Simulation summary

DFT-r2SCAN run on TiW₃P₄(10-10) (space group P-6m2, hexagonal) finished: surface energy = 2.3 J/m2